compound	theory	remark	result
cubic HfN(100)/ferroelectric orthorhombic ZrO2(100)	r2SCAN+rVV10	-	shortest distance across 2.05 Å; interface dipole -1.75 eV
K0.5Na0.5Ta0.25Nb0.75O3/SrSnO3 interface on a (001) SrSnO3 substrate	a dielectric-dependent hybrid+SOC	-	hole barrier from the first layer into the second 0.762 eV; calculated first layer's gap 2.980 eV; calculated second layer's gap 4.281 eV
Be(0001) on MgO(110) (rock salt structure)	r2SCAN+rVV10 with HSE06 band edges	-	electron barrier 2.76 eV
tetragonal AgGaSe2(103)/tetragonal AgAlSe2(103), lattice match 4	r2SCAN+rVV10	-	work of separation 1.35 J/m²; shortest distance across 2.39 Å; interface dipole -0.59 eV
Sc2O3(110) (bixbyite type) covered by Cd(0001)	r2SCAN+rVV10	this method failed a lab check: a work of adhesion's change between two substrates	work of separation 0.71 J/m²; work of adhesion (at most twice the metal's surface energy) 0.71 J/m²; contact angle 57 degrees
hexagonal NbSi2(10-10)/PbFCl-type NdSF(001)	r2SCAN+rVV10 with HSE06 band edges	this method failed a lab check: a barrier's change between two metals on one substrate; 4f levels left out	electron barrier -0.03 eV; hole barrier 2.08 eV
AlAsSb (Sb fraction 0.5)/Al0.875Ga0.125As0.6875Sb0.3125 interface on a (001) InP substrate	HSE06+SOC	-	electron barrier from the first layer into the second -0.068 eV; hole barrier from the first layer into the second 0.023 eV; calculated first layer's gap 1.566 eV; calculated second layer's gap 1.521 eV
orthorhombic Ru5Si3(010)/tetragonal CoPt(001)	r2SCAN+rVV10	-	work of separation 4.42 J/m²; shortest distance across 2.27 Å; contact potential 0.14 eV